{"formula": "t-phase ZrO₂ (P42/nmc) with 12.5% Al (cation-site basis) and 3.12% compensating O vacancies (O-site basis)", "case": "clamped to the polar phase's (001) plane at +2% biaxial strain, in its own lowest orientation, one quasi-random Zr28Al4O62 cell", "xc": "HSE06 on r2SCAN+rVV10 geometries", "remark": "the same calculation in r2SCAN+rVV10 missed its lab check; the tetragonal cell is distorted, and is tetragonal only on average", "energy relative to the monoclinic film [meV per formula unit]": 48.7}
{"formula": "tetragonal (P42/nmc) ZrO2 with La on 12.5% of the cation sites and compensating vacancies on 3.12% of the O sites", "case": "clamped to the polar phase's (111) plane at +2% biaxial strain, in its own lowest orientation, one quasi-random Zr28La4O62 cell", "xc": "r2SCAN+rVV10", "remark": "this method missed its lab check; the tetragonal cell is distorted, and is tetragonal only on average", "energy relative to the monoclinic film [meV per formula unit]": -54.8}